* InGaZnO4 in a low-density amorphous state at 4.75 g/cm³, Ga atom (bonded to 4 O; 3.87 Å from the defect) at interstitial H (charge -1; as a hydroxyl; nearest metals Zn at 2.3 Å, Ga at 2.3 Å, In at 2.6 Å, In at 2.8 Å and In at 2.8 Å): DFT-r2SCAN (remark: such values missed their lab check; a learned potential made the glass; it may ionize in a larger cell; metals trap two of the electrons, and in HSE06 such forms are almost never as stable as charge +1; includes a lasting rearrangement of the glass) ⁷¹Ga quadrupole coupling constant (C_Q) 22.4 MHz, ηQ 0.68